## BiLiO4Ti (space group P2/c)
r2SCAN+rVV10 results
smallest energy separation to the next band among states near the valence band maximum: 0.00 eV
lowest hole effective mass in any crystal direction: 0.86 mₑ
magnitude of the exchange splitting of the valence band edge: 0.00 eV
VB1–VB2 splitting at the VBM: 0.00 eV

## Ba18BiMo6O54Y11 (space group P-1)
r2SCAN meta-GGA results
smallest energy separation to the next band among states near the valence band maximum: 1.52 eV
magnitude of the exchange splitting of the valence band edge: 0.00 eV

## AlBaLaO6Sn (space group F-43m)
a calculation of effective masses (r2SCAN on HSE06's structure, without spin-orbit coupling) results
smallest energy separation to the next band among states near the valence band maximum: 0.00 eV
lowest hole effective mass in any crystal direction: 1.78 mₑ
mh* along the heaviest direction: 1.78 mₑ
magnitude of the exchange splitting of the valence band edge: 0.00 eV
VB1–VB2 splitting at the VBM: 0.00 eV

## FeNi23O30Zn6 (space group Cm)
r2SCAN+U results
smallest energy separation to the next band among states near the valence band maximum: 1.02 eV
magnitude of the exchange splitting of the valence band edge: 1 eV

## B16IrO48Rh15 (space group R-3)
r2SCAN meta-GGA results
smallest energy separation to the next band among states near the valence band maximum: 0.19 eV
magnitude of the exchange splitting of the valence band edge: 0.00 eV

## Be6CdH12 (space group R-3)
r2SCAN+rVV10 results
remark: or more
smallest energy separation to the next band among states near the valence band maximum: 3.00 eV
VB1–VB2 splitting at the VBM: 3.00 eV

## CuGaMg30O72V16 (space group P3)
r2SCAN meta-GGA results
smallest energy separation to the next band among states near the valence band maximum: 0.00 eV
magnitude of the exchange splitting of the valence band edge: 0.00 eV